Simulation summary

Within PBEsol, GaIr2Mn [P4/mmm] (remark: doubtful) is found to have a mean Fermi velocity of 2.752 10⁵ m/s.
Within r2SCAN, Ca2AuB [R3m] (on the lattice of Ca2IrB) (remark: doubtful) is found to have a mean Fermi velocity of 4.210 10⁵ m/s.
Au3Zn [Cmmm] (on the lattice of Au3Ag) was studied in PBEsol (remark: doubtful), where its mean Fermi velocity equals 10.27 10⁵ m/s.
Within r2SCAN+rVV10, Al2GaY [P4/mmm] (remark: doubtful) is found to have a mean Fermi velocity of 7.194 10⁵ m/s.
1T-CoTe2 was studied in LDA (remark: doubtful), where its mean Fermi velocity equals 6.091 10⁵ m/s.
Within rVV10, GeTe2 [P-3m1] (remark: doubtful) is found to have a mean Fermi velocity of 9.223 10⁵ m/s.
Ir2ZnGe [P4/mmm] was studied in r2SCAN (remark: doubtful), where its mean Fermi velocity equals 3.474 10⁵ m/s.
Within r2SCAN, ordered Ba0.5Sr0.25Ca0.25 [F-43m] (remark: doubtful) is found to have a mean Fermi velocity of 2.086 10⁵ m/s.